First-principles data

Crystal  Space group  Case  Method  Formation energy per atom [eV atom⁻¹]  experimental value
MgRuGe  Pnma  NM calculation  r²SCAN  -0.33  -
Ta₂Cr₃Fe  P6₃/mmc  -  GGA-PBEsol  -0.14  -
LuHfTaO₆  Pc  -  r²SCAN  -3.58  -
K₄PdSn₄  F4̄3m  -  GGA-PBE  -0.16  -
Li₂Fe₅F₁₂  C2/m  -  GGA-PBE  -2.10  -
CrV₇O₈  C2/m  -  r²SCAN+U  -2.07  -
LiBaBi  Pnma  -  r²SCAN  -1.03  -
Sb2O3  Pccn  -  r²SCAN  -1.40  formation enthalpy -166.97 kcal/mol, or -1.4481 eV/atom (orthorhombic, 298 K)
CsRuF3  P4/mmm  -  r²SCAN  -2.00  -
Pb3SF4  R-3m  -  GGA-PBE  -1.89  -
NbICl₃  Imm2  -  r²SCAN+rVV10  -1.31  -
AuAlS₂  R3̄m  -  r²SCAN+rVV10  -0.85  -